First-principles data

N12 run on ScInTe2 (R-3m) (remark: doubtful: it includes the strain energy of another functional's geometry) finished: E_f = -0.72 eV atom⁻¹
MS1 run on Pd (R-3m), (0001) surface, 20.4 Å film finished: surface energy per unit area = 1.39 J m⁻² [experiment: Pd (fcc, Fm-3m): mean surface energy = 2.1 J/m²]